Simulation summary

According to r2SCAN meta-GGA, the (010) surface of Sc5AsS4 (Immm) has a r2SCAN E$_{ads}$(H$_{2}$, molecular) of -0.15 eV.
According to HSE06 hybrid DFT, ordered Hg$_{0.4}$Cd$_{0.4}$Zn$_{0.2}$Te (I$\bar{4}$m2) has a volume per atom of 34 A^3/atom.
According to HSE06 (on a learned potential's structures, which DFT didn't relax again where its forces were small, with any size correction from that potential's own relaxations, and in HSE06's lattice), VTiO$_{3}$ (R3c) has an activation energy for oxygen migration by the vacancy mechanism along the most favourable path, calculated with HSE06 of 1.00 eV.
According to evGW0 from r2SCAN, KLiCdO2 (C2/m) has a minimum direct band gap (evGW0) of 3.71 eV.
At the band alignment (HSE06, as a correction to r2SCAN+rVV10) level, SrLi$_{2}$GeTe$_{4}$ (100) (I$\bar{4}$2m) (remark: about 1.1 eV more on a face of like energy) shows a CBM energy above the H⁺/H₂ level at pH 7 (HSE06) of -1.12 eV.
At the r2SCAN meta-GGA level, AuRhLa$_{2}$ (P2$_{1}$/m) shows a formation energy per atom of -0.9 eV/atom.
At the r2SCAN meta-GGA level, ordered Ca$_{4}$Zr$_{0.125}$Ti$_{0.875}$N$_{4}$ (111) (P1) (remark: may be polar) shows a γ$_{surf}$ of 1.3 J/m^2.
At the r2SCAN meta-GGA level, Pd$_{2}$YSi (211) (Pnma) shows a γ$_{surf}$ of 1.4 J/m^2.
According to r2SCAN meta-GGA, AlZr$_{6}$N (R$\bar{3}$) has a bulk modulus of 112 GPa.
According to r2SCAN meta-GGA, HfTi7Nb8C16 (P-1) has a bulk modulus of 285 GPa.
According to r2SCAN meta-GGA, the (11-2) surface of Hg3SeS2 (C2) has a γ$_{surf}$ of 0.2 J/m^2.
According to r2SCAN meta-GGA, Mg$_{6}$SeS$_{5}$ (C2/m) has a net magnetization of 0.0 μ_B/atom.